First-principles data

crystal & symmetry & case & functional & remark & electron effective mass [m_e] \\
\hline
α-CdSO4 & Pmn21 & - & GGA-PBE & - & 0.43 \\
fluorite thoria & - & +2% (001) biaxial strain & r²SCAN & doubtful & 1.51 \\
α-LiH$_2$N & - & +2.25% [001]/[110] shear strain & GGA-PBEsol & - & 0.55 \\
Sr2CaTi3O9 & P4/mmm & at 3 GPa & LAK & - & 0.61 \\
triclinic Ti$_2$SiGeN$_4$O$_2$ & P1 & -1% (001) biaxial strain & GGA-PBEsol & - & 2.90 \\
Zn4SnSiO8 & I-4 & on the lattice of Zn4GeSiO8 & r²SCAN & - & 0.30 \\
tetragonal HfZrGe$_2$O$_8$ & I-4 & - & LAK & - & 1.02 \\
rhombohedral Zn$_2$InAl$_3$O$_8$ & R-3m & - & GGA-PBE & - & 0.31 \\
hexagonal MoSeTe & P-6m2 & - & PBE+D3(BJ) & doubtful & 0.47 \\
orthorhombic YB$_3$O$_6$ (yttrium metaborate) & Ibam & +1.2% (100) biaxial strain & GGA-PBEsol & - & 0.90 \\
hexagonal InAlO$_3$ & P6$_3$/mmc & +1% (10-10) biaxial strain & GGA-PBE & - & 0.26 \\
hexagonal ZrSiC$_2$ & P6$_3$mc & - & GGA-PBE & - & 0.46 \\